DFT results

Within PET-OMat-S (machine-learned potential), the (110) tetragonal V4W3Mn surface (space group P4/mmm) (8.5 Å thin film) is found to have a surface formation energy of 2.81 J/m2.
Within DFT-HSE06, a neutral vacant Sn site in orthorhombic ordered Sn0.25Ge0.75 (space group Pmm2) (tin-rich, 32 atoms/cell) (remark: doubtful: it includes the strain energy of another functional's geometry) is found to have an E_form of 2.49 eV.
Within DFT-HSE06, orthorhombic Ni5Si (space group Pmmn) (remark: doubtful: it includes the strain energy of another functional's geometry) is found to have a formation energy of -0.29 eV/atom.
Within DFT-HSE06, Li8O2BrCl3 (space group Amm2) is found to have an atomic volume of 13.7 Å^3/atom.